Sc6Zr2Ag in P-62m was studied in PET-OMat-S (machine-learned potential), where its mean atomic volume equals 23.3 Å^3/atom.
a (100)-oriented YRh2Zn2 surface in P4/mbm (t_film = 18.0 Å) was studied in r2SCAN, where its average distance from each atom to its closest neighbor equals 2.588 angstrom, its film thickness measured between the outermost atomic centers equals 16.55 angstrom and its shortest nearest-neighbor distance equals 2.413 angstrom.
Within HSE06, a (010) film of La3Bi7 (about 13 Å thick, with As for the outermost Bi) is found to have a DOS within ~0.2 eV of E_F of 0.436 states/eV per atom.
Ta2SiGe3 in Amm2 was studied in LDA, where its DOS within ~0.4 eV of E_F equals 0.288 states/eV per atom.
Within rVV10, a Br dopant on an I site in ICl in Cmcm (on 1 of 16 sublattice sites) is found to have a theoretical largest spacing between adjacent energy levels near the Fermi level of 0.990 eV and a theoretical energy of the lowest unoccupied state relative to the highest occupied state of 0.990 eV.
Mg2MoWN4 in C2/m was studied in SevenNet-0 (machine-learned potential), where its mean atomic volume equals 9.9 Å^3/atom.
Within PET-OMat-S (machine-learned potential), a Sn dopant on a Be site in zincblende BeSe in F-43m (on 1 of 16 sublattice sites) is found to have a substitution energy of 3.21 eV.
A Se dopant on a W site in wolframite-type MgWO4 in P2/c (on 1 of 8 sublattice sites) was studied in r2SCAN, where its substitution energy equals 7.75 eV.
A (100) surface slab of LaPtAuAl2 (thickness ≈ 9 Å, indices referred to the ordered cell) was studied in PBEsol, where its work function Φ equals 3.96 eV.
A B dopant on a C site (next to 1 Si and 3 Ti) in WTiSi3C5 in P3m1 (on 1 of 20 sublattice sites) was studied in PBEsol (remark: doubtful: the cells may differ in a second way, such as a distortion that only some of them made, so their differences needn't come from the stated change), where its substitution energy equals 1.72 eV.
Within PBEsol, P substituting for C in Sc5C in R-3m (1 in 4) is found to have a DOS within ~0.4 eV of E_F of 1.343 states/eV per atom.
Within HSE06, a (100)-oriented CdHg2Zn2Te5 surface in C2 (t_film = 10.0 Å) is found to have an E_vac − E_CBM of 3.84 eV.
A neutral Ir vacancy (site 2 of 2) in Ir3B2 in Fdd2 (30-atom simulation cell, B-rich chemical potentials) was studied in HSE06 (remark: doubtful: it includes the strain energy of another functional's geometry), where its formation energy E_f equals 2.05 eV.
Within PBEsol+SOC, Zr2Ir3Ni3 in Pmmm is found to have a DOS within ~0.4 eV of E_F of 0.804 states/eV per atom.
Within r²SCAN+SOC, a (11-20)-oriented Zr3Ta2AlC2 surface in P3m1 (t_film = 7.9 Å) is found to have a work function Φ of 3.24 eV.
CoPSe in Pca21 was studied in PBEsol, where its θ_D^el equals 577.5 K.
Within BEEF-vdW, a (110)-oriented VGaO3 surface in Cmcm (t_film = 9.0 Å) (remark: not the ground state; doubtful: it includes the strain energy of another functional's geometry) is found to have an E_surf of 1.02 J/m².
Within r²SCAN-L, Mg3AuZn8 in Cm is found to have a DOS within ~0.4 eV of E_F of 0.234 states/eV per atom.
Within r2SCAN, KBaMo6Te6 in P-6 is found to have a θ_D^el of 213.4 K.
The (11-20) surface of NiAuIn2 in P-3m1 (4.2 Å film) was studied in HISS, where its DOS within ~0.2 eV of E_F equals 0.415 states/eV per atom.
Within HSE06, a (11-20) surface slab of Fe3CoNi (slab thickness of about 7 Å) (remark: not the ground state) is found to have a magnetic moment of 2.36 Bohr magnetons per atom.
N substituting for O (next to 1 Cd, 2 Mg and 1 Sn) in Mg3CdSn2O8 in Imm2 (1 in 16) was studied in r2SCAN, where its net spin magnetization integrated over the cell equals 1 μB and its highest spin moment of any atom equals 0.726 μB.
A neutral As antisite on the Sb site (site 2 of 5) in Ga5Al2As2Sb5 in P1 (calculated in a cell of 28 atoms) was studied in GW (G0W0 from r²SCAN), where its theoretical largest spacing between adjacent energy levels near the Fermi level equals 0.927 eV and its theoretical energy of the lowest unoccupied state relative to the highest occupied state equals 0.927 eV.
Within SOGGA, LiNbO2 in R3m is found to have a theoretical largest spacing between adjacent energy levels near the Fermi level of 1.660 eV and a theoretical energy of the lowest unoccupied state relative to the highest occupied state of 1.660 eV.
NbRhAl2 in P4/mmm was studied in HSE06 (remark: doubtful: it includes the strain energy of another functional's geometry), where its formation energy equals -0.87 eV per atom.
Within PBEsol+DMFT, a (10-10)-oriented Ti6CoS2 surface in P-62m (t_film = 5.8 Å) is found to have a largest long-lived d-shell local moment in the paramagnetic state of 0.394 μB, a largest instantaneous d-shell moment m_inst of 1.704 μB and a mass enhancement factor of 1.327.
4Ha-TaSe2 was studied in rVV10, where its theoretical band-gap energy equals 0.00 eV. Experiment gives TaSe2 (2H, P63/mmc) a band gap of 0 eV (a metal, no gap).
Within LDA, Hg substituting for Ag in Ag4SSe in P4mm (1 in 16) (remark: doubtful: the moment doesn't fit the electron count, so bands are partly filled on this k-mesh) is found to have a net spin magnetization integrated over the cell of 0.640 μB and a highest spin moment of any atom of 0.137 μB.
Within PET-MAD-S 1.6 (machine-learned potential), a (001)-oriented Ir2Rh surface in I41/amd (t_film = 17.2 Å) is found to have an E_surf of 2.78 J/m².
Within r²SCAN+rVV10, a neutral As vacancy in LaPtAs in P63/mmc (relative to the pure elements, supercell of 36 atoms) is found to have a formation energy E_f of 3.62 eV.
La2IrNi4Sb3 in P-4m2 was studied in SOGGA, where its formation energy equals -0.60 eV per atom.
A (110) surface slab of Ru4RhAl5 (thickness ≈ 9 Å, indexed as {310} in the underlying cubic cell, Pt substituted for the outermost Al) was studied in PBEsol, where its work function Φ equals 4.96 eV.